Ti2V2SiC2 in C2/m by MACE-MPA-0 (machine-learned potential) (remark: doubtful: it relaxed to a cell whose proportions differ from the given one's by over 8%) -> formation energy -0.50 eV/atom
RbSb (100) in P2$_1$2$_1$2$_1$, 10.8 Å film by HISS -> computed E$_{gap}$ 0.22 eV; vs experimental value: bulk RbSb (P212121): band gap 0.88 eV
KCl2 in C2/m, (010) surface, 10.8 Å film by PBEsol -> computed lowest direct band-gap energy E$_{dir}$ 1.579 eV
Sc3Rh2In3 in P-62m, (10-10) surface, 6.4 Å film by LDA -> density of states within about 0.2 eV of the Fermi energy 0.922 states/eV per atom
GeMoPt$_2$Si$_2$, (010)-oriented film, about 9 Å thick (on the ordered crystal's own axes), with V for the outermost Si by optB88-vdW -> density of states within about 0.2 eV of the Fermi energy 0.727 states/eV per atom
HfSiW in Pnma, In incorporated on the Si sublattice, 1 in 8 by SOGGA -> density of states within about 0.4 eV of the Fermi energy 0.370 states/eV per atom
Al$_2$AsGaSb$_2$ (100) in I$\bar{4}$m2, 8.5 Å film by r2SCAN+D3(BJ)-ATM -> conduction band minimum below the vacuum level 4.03 eV
BaZnAl3, (100) film, about 13 Å thick, with Cd for the outermost Zn by HSE06 (remark: doubtful) -> density of states within about 0.2 eV of the Fermi energy 0.359 states/eV per atom
AlAu$_4$Y$_5$ in P4/mmm by HSE06 -> density of states within about 0.2 eV of the Fermi energy 0.447 states/eV per atom
Cl$_2$PdSe$_6$ in P2$_1$/c, Sb incorporated on the Se sublattice (site 1 of 3), 1 in 24 by TASK -> total spin moment per cell 1.012 μ_B, largest single-site spin moment (m$_{max}$) 0.386 μ_B
AuIn$_2$ in Fm$\bar{3}$m, Ru incorporated on the In sublattice, 6.25% Ru by PBEsol -> density of states within about 0.4 eV of the Fermi energy 0.450 states/eV per atom
dihafnium silicide (Hf$_2$Si) in I4/mcm, W incorporated on the Si sublattice, 1 in 8 by r²SCAN -> unit cell dimension a 6.537 Å, c-axis length 5.255 Å, average nearest-neighbor distance at the 10-coordinate dopant site 2.780 Å, relative change in mean atomic volume 1.382 %
Pb4SnS4Te in I4mm by WC -> computed E$_{gap}$ 0.59 eV
Au8Ga3Sn2 in C2/m, Ge substituting for Ga (8-fold site), 1 in 6 by MS1 -> density of states within about 0.4 eV of the Fermi energy 0.302 states/eV per atom
Au$_4$In (100) in I4/m, 9.9 Å film by PBEsol -> density of states within about 0.2 eV of the Fermi energy 0.286 states/eV per atom
I$_6$K$_2$LaRb in R3 by r²SCAN -> unit cell dimension a 8.792 Å, c-axis length 23.11 Å
molybdenum oxytetrachloride (MoOCl$_4$) in I4, N incorporated on the O sublattice, 1 in 4 by DD-r2SCANH (remark: doubtful: the run may have ended in a false, metastable or unconverged electronic or spin state) -> computed maximum gap around the Fermi energy 1.954 eV
As$_6$GaIn$_7$Sb$_2$ in Pm, Pb incorporated on the In sublattice (site 6 of 7), 1 in 14 by LDA (remark: doubtful: it includes the strain energy of another functional's geometry) -> energy of substitution 1.05 eV
Li$_2$NaSb in Fm$\bar{3}$m, neutral antisite Li on the Sb sublattice, 32-atom cell by mBJ (remark: doubtful) -> total spin moment per cell 2 μ_B
Ag$_5$Pt$_3$ (110) in P4/mmm, 4.0 Å film by r²SCAN -> E$_{surf}$ 1.43 J m-2
COTi$_2$ (110) in I4$_1$/amd, 4.5 Å film by PBEsol -> density of states within about 0.2 eV of the Fermi energy 0.546 states/eV per atom
CrMo3C2N2 in P3m1 by PBEsol -> bulk modulus B$_0$ 373 GPa
Te$_2$Zr$_3$ in I4/mmm, I incorporated on the Te sublattice, 1 in 10 by BEEF-vdW -> density of states within about 0.4 eV of the Fermi energy 0.737 states/eV per atom
Pt$_2$TiZn$_2$ (110) in C2/m, 9.8 Å film by mBEEF -> computed E$_{gap}$ 0.00 eV
monoclinic fergusonite lutetium niobate, Mn incorporated on the Nb sublattice, 25% Mn by HSE12 -> computed maximum gap around the Fermi energy 3.852 eV, computed gap between the highest occupied and lowest unoccupied levels 3.852 eV, total spin moment per cell 2 μ_B, largest single-site spin moment (m$_{max}$) 1.937 μ_B
ZrS2I2, Se substituting for I in a sheet, 1 in 12 by HSE06 -> conduction band minimum below the vacuum level 5.30 eV
hafnium germanate (HfGeO$_4$) in I4$_1$/a, W incorporated on the Ge sublattice, 1 in 4 by mBEEF (remark: doubtful: it includes the strain energy of another functional's geometry) -> energy of substitution 1.50 eV
Cs$_2$F$_4$V (100) in I4/mmm, 4.2 Å film by PBEsol (remark: not the ground state) -> E$_{surf}$ 0.33 J m-2
AuAsTe in C2/m, (100) surface, 17.2 Å film by PBEsol -> workfunction 4.51 eV
Al$_2$ScSi in P4/mmm, Ga incorporated on the Al sublattice, 1 in 16 by HSE06 -> density of states within about 0.4 eV of the Fermi energy 0.324 states/eV per atom
In2Ga3PSb4 in Cm, neutral In vacancy (site 1 of 2), 30-atom cell, from the pure elements by SCAN+rVV10 (remark: doubtful: it includes the strain energy of another functional's geometry) -> energy of formation 1.71 eV
CoF$_6$In in R$\bar{3}$ by r2SCAN-L -> largest single-site spin moment (m$_{max}$) 3.127 μ_B